DFT results

Q: What does DFT-r2SCAN give for the (1 1 -1) facet of Ta5NbC4 (space group No. 12)?
A: The E_surf is 2.8 J/m².